Simulation summary

r2SCANh run on tetragonal InKTe2 (space group I4/mcm, tetragonal) finished: theoretical bandgap energy = 1.88 eV
r2SCAN+rVV10 run on tetragonal TiPb18GeO22 (space group I4, tetragonal), (100) slab finished: surface energy per unit area = 0.63 J/m^2
r2SCAN run on Ti4MoTe4 (space group I4/m) finished: mean atomic volume = 23.0 A^3/atom
r2SCAN run on orthorhombic BeZr3P2 (space group Pnma, orthorhombic) finished: volumetric mass density = 5.92 g/cm³, formation energy with respect to competing phases = 22 meV atom⁻¹, atomization energy per atom = 5.80 eV/atom, DOS at the Fermi level = 0.30 per eV per atom
r2SCAN+rVV10 run on orthorhombic PbAg2TeS2 (space group Imm2, orthorhombic) finished: mean atomic volume = 27.6 A^3/atom
r2SCAN run on Ti3CSb (space group Cmcm) finished: mean atomic volume = 15.3 A^3/atom
r2SCAN run on tetragonal AlPt4Y2Si3 (space group P-4m2, tetragonal) finished: net magnetization = 0.00 μB per atom
HSE06+D3 run on monoclinic AlIn11Y12S36 (space group Pm, monoclinic) finished: mean atomic volume = 25.9 A^3/atom
the study of a defect (r2SCAN, against HSE06's band edges) run on hexagonal Sn3BaO4 (space group P-62c, hexagonal), N_i center finished: defect formation energy at mid-gap under the most favorable growth conditions = 3.26 eV, interstitial formation energy at mid-gap (elemental reference) = 2.23 eV
HSE06+MBD-FI (on r2SCAN+rVV10's structures) run on PbCN2 (space group Pnma), scheme: MBD-FI, parts: layers finished: HSE06+MBD-FI exfoliation energy = 16.6 meV/Å^2
HSE06 run on Ga2Al4O9 (space group C2/m) finished: theoretical bandgap energy = 5.53 eV
r2SCAN+rVV10 run on hexagonal Zr2Y3Sb3 (space group P6_3/mcm, hexagonal), (10-11) slab finished: surface energy per unit area = 1.53 J/m^2
r2SCAN run on Sr4PtO6 (space group R-3c) finished: r2SCAN electronic dielectric constant = 4.25
HSE06 run on antifluorite dicalcium germanide finished: theoretical smallest direct band-gap energy Eg,dir = 1.06 eV, theoretical E_gap with SO coupling = 0.98 eV
r2SCAN run on hexagonal Co3W (space group P-6m2, hexagonal), (11-20) slab finished: E_vac − EF = 4.20 eV
r2SCAN run on monoclinic LaBa3O4 (space group C2/m, monoclinic) finished: mean atomic volume = 20.2 A^3/atom